Computed values

- luzonite-type In₀.₇₅Ga₀.₂₅As (P-43m, cubic), holes: r²SCAN+SOC (remark: The undoped crystal's own electrons and holes change the coefficient by 10 μV/K or more up to 10¹⁸ per cm³ at 300 K, up to 10¹⁹ at 600 K and up to 10¹⁹ at 900 K, and the second set's often at heavier doping and lower temperature too. Those values, of which some even have their sign reversed, hang on the gap, and on giving electrons and holes the same relaxation time. r2SCAN usually makes a gap too narrow. HSE06 gives these bands a gap of 0.48 eV) peak τ-scaled power factor σS²/τ at 300 K under the constraint abs(S) ≥ 100 μV K⁻¹ 6.2 ×10¹⁰ W/(m K² s), peak τ-scaled power factor σS²/τ at 600 K under the constraint abs(S) ≥ 100 μV K⁻¹ 28 ×10¹⁰ W/(m K² s)
- PbC₄NH₅S₂ (P-1, triclinic), holes: r²SCAN+SOC highest power factor normalised by the relaxation time at 300 K 15 ×10¹⁰ W/(m K² s), highest power factor normalised by the relaxation time at 600 K 29 ×10¹⁰ W/(m K² s), highest power factor normalised by the relaxation time at 900 K 37 ×10¹⁰ W/(m K² s)
- PbFCl-type ZrOS, holes: HSE06+SOC highest power factor normalised by the relaxation time at 300 K 6.6 ×10¹⁰ W/(m K² s), highest power factor normalised by the relaxation time at 600 K 20 ×10¹⁰ W/(m K² s), highest power factor normalised by the relaxation time at 900 K 34 ×10¹⁰ W/(m K² s)
- Ba3Al2P4 (Pnma), holes: HSE06+SOC highest power factor normalised by the relaxation time at 300 K 7.8 ×10¹⁰ W/(m K² s), highest power factor normalised by the relaxation time at 600 K 14 ×10¹⁰ W/(m K² s), highest power factor normalised by the relaxation time at 900 K 17 ×10¹⁰ W/(m K² s)